Simulation summary

Within r²SCAN+D4, As₃PO₂S₃ (P2₁/m, #11) is found to have a formation energy from the elements of -0.54 eV atom⁻¹.
Within r2SCAN, Ni₃PtZn₄ (I4/mmm, #139) is found to have a net magnetic moment μ of 0.00 μB/atom.
Rb₂FeTiO₄ (I-4, #82) was studied in r²SCAN+U, where its net magnetic moment μ equals 0.00 μB/atom.
Experiment gives Fe2O3 (γ) a saturation moment per atom of 0.46 μB (0 K). Within HSE06, Fe2O3 (Cmc21) is found to have a net magnetic moment μ of 0.00 μB/atom.
Ta₃Co₈Be₃ (Fm-3m, #225) was studied in r2SCAN (remark: the magnetic order is undecided), where its net magnetic moment μ equals 0.00 μB/atom.
Within r²SCAN+rVV10, Cs₃As₂Br₉ (P-3m1, #164) is found to have a net magnetic moment μ of 0.00 μB/atom.
Within r2SCAN, Ra₃Al₂O₆ (P-1, #2) is found to have a net magnetic moment μ of 0.00 μB/atom.
Within r²SCAN+rVV10, Na₂DyInSe₄ (R-3m, #166) is found to have a ρ_calc of 5.45 g cm⁻³ and an energy relative to competing phases of 4 meV atom⁻¹.